Computed values

GGA-PBE run on V3Mn3Sn2 (P-6m2, No. 187) (remark: doubtful: it includes the strain energy of another functional's geometry) finished: formation energy from the elements = 0.03 eV atom⁻¹
r²SCAN run on CsY2CAs (P4mm, No. 99), Ca substitutional on Y, under +1% of biaxial strain in the (001) plane (on the ordered crystal's own axes), 25% Ca finished: calculated widest DOS gap near the Fermi level EF = 0.778 eV, calculated E_gap (HOMO-LUMO) = 0.000 eV
GGA-PBE run on aluminum, substitutional Zn atom, 1 in 27 (remark: doubtful: it includes the strain energy of another functional's geometry) finished: substitutional energy = 0.02 eV
HSEsol run on ordered Hf0.25Zr0.75PtGe (P-43m, No. 215) (remark: doubtful: it includes the strain energy of another functional's geometry) finished: mixing enthalpy with respect to F-43m ZrPtGe and F-43m HfPtGe = -0.291 meV per atom